Simulation summary

orthorhombic aluminum phosphide AlP (space group #39)
functional: r2SCANh
calculated band gap: 2.9 eV
expt.: AlP (zincblende, F-43m): band gap 2.45 eV (298 K, indirect)

orthorhombic iron nickel silicide Fe2NiSi6 (space group #65)
functional: PBE
crystallographic density Dx: 4.90 g cm⁻³
energy relative to the most stable decomposition products: 104 meV/atom
cohesive energy per atom: 4.97 eV atom⁻¹
N(EF): 0.41 per eV per atom

TaNbS2Br2 (space group Cm)
functional: HSE06
calculated minimum direct band gap: 1.12 eV

vacancy-ordered double perovskite Cs2PdBr6
functional: r2SCAN
E_f: -1.2 eV atom⁻¹

trigonal silver cobalt chloride AgCoCl2 (space group #164)
functional: r2SCAN+rVV10
E_f: -0.5 eV atom⁻¹

monoclinic manganese thorium niobium oxide MnThNb2O8 (space group #5)
functional: r2SCAN+U
minimum of the donor d character at the valence band edge and the acceptor d character at the conduction band edge: 37 %

orthorhombic InSbO4 (space group #18)
functional: r2SCANh
volume per atom: 12 Å^3/atom

triclinic Mo7O(P2O7)6 (space group #1)
functional: r2SCAN+U
crystallographic density Dx: 3.34 g cm⁻³
energy relative to the most stable decomposition products: 39 meV/atom

hexagonal Ca3Be3AsP3 (space group #186)
functional: r2SCAN
largest atom-resolved magnetic moment: 0.09 μ_B
μ_0M_s: 0.03 T
absolute spin polarisation at the Fermi level: 12 %
magnetic energy difference ΔE = E_other − EFM (lowest-energy other order): 10 meV per magnetic atom

rhombohedral LuNbCS (space group #160)
functional: PBE
E_f: -1.1 eV atom⁻¹

Ba3Tm2W2O12 (space group P-4m2)
functional: PBE
remark: 4f levels left out
calculated minimum direct band gap: 2.52 eV

KGe2Cl5 (space group I4/mcm)
functional: r2SCAN+rVV10
crystallographic density Dx: 2.95 g cm⁻³
energy relative to the most stable decomposition products: 8 meV/atom
cohesive energy per atom: 3.27 eV atom⁻¹

triclinic Cs3NiO2(CO3) (space group #2)
functional: r2SCAN+U
volume per atom: 22 Å^3/atom

cubic SnSiO3 (space group #221)
functional: PBE
incompressibility: 203 GPa

LiYPtSn (space group F-43m)
functional: PBE
crystallographic density Dx: 8.89 g cm⁻³
energy relative to the most stable decomposition products: -29 meV/atom
cohesive energy per atom: 4.54 eV atom⁻¹

kesterite-type Cu2ZnGeTe4
functional: HSEsol
calculated band gap: 0.7 eV